* Hg₉Zn₁₁Se₁₆S₄ in I4̄: G0W0 from r²SCAN (with r²SCAN's spin-orbit coupling added) computed least direct gap by G0W0 with spin-orbit coupling 1.21 eV, computed excess of the least direct gap over the band gap by G0W0 with spin-orbit coupling 0.00 eV